According to r2SCAN on HSE06 geometries, Sc on Al's site next to interstitial H in wurtzite AlN (space group P63mc) (charge 0, spin 1/2, about Cs symmetry, nucleus: N with 4 Al at 1.89 to 1.93 Å and 1 H at 2.09 Å, 2.09 Å from the atom with the most spin, mean of 2 alike) (remark: this charge is never the stable one; in a test radical the isotropic part was over 25% off the all-electron value) has a ¹⁴N isotropic hyperfine coupling constant of 13.7 MHz and a nitrogen-14 anisotropic hyperfine parameter (A∥ − a)/2 of 3.99 MHz.